Simulation summary

DFT-r2SCAN predicts that monoclinic Sc2Zn3Ga2 [C2/m] has an imaginary part of the interband dielectric function at 3 eV of 16 and an imaginary part of the interband dielectric function at 5 eV of 11.

DFT-r2SCAN predicts that Ti4SnS8 [R-3m] has a total spin mag. moment incl. SO coupling of 0.81 μB per formula unit.

DFT-r2SCAN predicts that tetragonal Rh3SnB [I4/mcm] has a nearest-neighbour Rh–B distance of 2.08 Å and a nearest-neighbour Rh–Sn distance of 2.63 Å.

DFT-r2SCAN predicts that Cs2KBiF6 [Fm-3m] has a nearest-neighbour Bi–F distance of 2.26 Å, a nearest-neighbour K–F distance of 2.54 Å and a nearest-neighbour Cs–F distance of 3.39 Å.